{"compound": "Ni2Be3B", "space_group": "P63/mmc", "system": "compare: mixture", "method": "DFT-PBEsol", "volume calculated with the PBEsol functional [Å^3/atom]": 7.73, "PBEsol formation energy [eV/atom]": -0.326}
{"compound": "Ti2NiB3", "space_group": "Cmcm", "system": "compare: mixture", "method": "DFT-PBEsol", "volume calculated with the PBEsol functional [Å^3/atom]": 9.30, "PBEsol formation energy [eV/atom]": -0.938}
{"compound": "NaAl(CO3)2", "space_group": "R-3", "system": "compare: mixture", "method": "DFT-PBEsol", "volume calculated with the PBEsol functional [Å^3/atom]": 9.80, "PBEsol formation energy [eV/atom]": -2.003}
{"compound": "Ra2BaWO6", "space_group": "Fm-3m", "system": "compare: elements", "method": "DFT-PBEsol", "volume calculated with the PBEsol functional [Å^3/atom]": 17.35, "PBEsol formation energy [eV/atom]": -2.647}
{"compound": "Ni3Pt4", "space_group": "I4/mmm", "system": "compare: mixture", "method": "DFT-PBEsol", "volume calculated with the PBEsol functional [Å^3/atom]": 13.16, "PBEsol formation energy [eV/atom]": -0.077, "largest atomic magnetic moment calculated with the PBEsol functional [μ_B]": 0.75}
{"compound": "Be2B6O11", "space_group": "P-1", "system": "compare: mixture", "method": "DFT-PBEsol", "volume calculated with the PBEsol functional [Å^3/atom]": 7.13, "PBEsol formation energy [eV/atom]": -2.536}